Computed values

Formula & System & Method & Harmonic wavenumber for a supercell of 64 lattice sites with single-k-point sampling [cm^-1] \\
\hline
3C-GaP & P$_\text{Ga}$ center, charge 0, C3v symmetry, local vibrational mode: the highest of 3, 2-fold degenerate & PBEsol at r2SCAN's lattice & 442 \\